Calculations on a neutral H interstitial in Cu6InO8Cl (Fm-3m) (32-atom cell, from the pure elements) with HSE (remark: doubtful: it includes the strain energy of another functional's geometry) yield a formation energy of -0.50 eV.
Calculations on a neutral Xe interstitial in Cu2InAlSSe3 (P1) (40-atom cell, from the pure elements) with r²SCAN yield a formation energy of 4.79 eV.
With r²SCAN+SOC, we obtain for a neutral ruthenium vacancy (site 3 of 4) in TaRu₂RhAl₂ (P4mm) (48 atoms per supercell, pure elements as reference) (remark: doubtful: it includes the strain energy of another functional's geometry) a formation energy of 1.70 eV.
Calculations on a neutral aluminum antisite on the iridium site in Ir₂Al₃ (P-3m1) (supercell of 45 atoms, under aluminum-rich conditions) with r²SCAN yield a formation energy of -1.43 eV.
With LDA, we obtain for a neutral gold vacancy (next to 1 Au, 1 In and 6 Sn) in AuCuInSn₃ (P3m1) (36 atoms per supercell, pure elements as reference) (remark: doubtful: it includes the strain energy of another functional's geometry) a formation energy of 1.06 eV.
Calculations on a neutral titanium vacancy (8-fold site) in Ti₅Ta₅Si₆ (Amm2) (32 atoms per supercell, pure elements as reference) with r²SCAN yield a formation energy of 2.67 eV.
With OFR2, we obtain for a neutral selenium antisite on the tellurium site (site 1 of 4) in ordered Hf₀.₅Zr₀.₅SeTe (Pm) (24 atoms per supercell, pure elements as reference) (remark: doubtful: it includes the strain energy of another functional's geometry) a formation energy of -0.70 eV.
Calculations on a neutral Al vacancy (next to 6 Al, 4 Ti and 2 Zr) in ZrTi2Al5 (C2/m) (32-atom cell, from the pure elements) with r²SCAN yield a formation energy of 2.73 eV.
With BLYP, we obtain for neutral interstitial hydrogen in SrLaAg₂Ge₂ (P-3m1) (24 atoms per supercell, pure elements as reference) (remark: doubtful: it includes the strain energy of another functional's geometry) a formation energy of -0.17 eV.
Calculations on a neutral silicon vacancy (site 7 of 8) in GeSi₁₁ (Fmm2) (supercell of 36 atoms, under germanium-rich conditions) with MACE-MPA-0 (machine-learned potential) (remark: doubtful) yield a formation energy of 2.48 eV.
Calculations on a neutral native gallium interstitial in ScGa₃Al₂N₆ (R3) (48 atoms per supercell, pure elements as reference) with GGA-PBEsol yield a formation energy of 6.99 eV.
With BLYP, we obtain for a neutral Ti vacancy in CaPbTi2O6 (Amm2) (30-atom cell, from the pure elements) (remark: doubtful: it includes the strain energy of another functional's geometry) a formation energy of 13.35 eV.
Calculations on a neutral nitrogen vacancy (site 2 of 4) in Zr₄NbCN₄ (R3m) (30 atoms per supercell, pure elements as reference) with r²SCAN yield a formation energy of 3.55 eV.
Calculations on a neutral iridium vacancy in IrCu₃ (P6₃/mmc) (supercell of 24 atoms, under copper-rich conditions) with optB88-vdW (remark: doubtful: it includes the strain energy of another functional's geometry) yield a formation energy of 0.60 eV.
Calculations on a neutral gallium vacancy (next to 1 N) in Ga₃BNP₃ (Amm2) (32 atoms per supercell, pure elements as reference) with HSE (remark: doubtful: it includes the strain energy of another functional's geometry) yield a formation energy of 4.04 eV.
With r²SCAN+D3(BJ), we obtain for a neutral Br vacancy (site 6 of 6) in CsLi2YBr6 (P1) (30-atom cell, from the pure elements) (remark: doubtful: it includes the strain energy of another functional's geometry) a formation energy of 4.55 eV.
With GGA-PBEsol, we obtain for a neutral Zr vacancy in Mg3Zr2Ga3 (Pmmm) (32-atom cell, from the pure elements) a formation energy of 2.15 eV.
With GGA-PBEsol, we obtain for a neutral native carbon interstitial in Ta₂Nb₄C₃N₃ (P-3m1) (48 atoms per supercell, pure elements as reference) a formation energy of 4.45 eV.
Calculations on a neutral O vacancy (5-fold site) in Mg6AlO8 (Fm-3m) (60-atom cell, from the pure elements) with rev-vdW-DF2 (remark: doubtful: it includes the strain energy of another functional's geometry) yield a formation energy of 0.98 eV.
Calculations on a neutral zinc vacancy in LiZn₂AlO₄ (I-42m) (40 atoms per supercell, pure elements as reference) with GGA-PBEsol yield a formation energy of 6.21 eV.
With SOGGA, we obtain for a neutral vanadium antisite on the nickel site (next to 12 Ni) in VNi₇ (Fm-3m) (supercell of 32 atoms, under nickel-rich conditions) a formation energy of -1.02 eV.
With LDA, we obtain for a neutral vanadium vacancy in VCr₄Al (F-43m) (24 atoms per supercell, pure elements as reference) a formation energy of 4.84 eV.
With PET-OMat-S (machine-learned potential), we obtain for neutral interstitial boron in Ca₃Zn (Cmcm) (supercell of 24 atoms, under calcium-rich conditions) a formation energy of 1.08 eV.
With r²SCAN, we obtain for a neutral tin vacancy (next to 2 Si and 2 Sn) in ordered Sn₀.₅Ge₀.₁₂₅Si₀.₃₇₅ (Amm2) (32 atoms per supercell, pure elements as reference) a formation energy of 2.71 eV.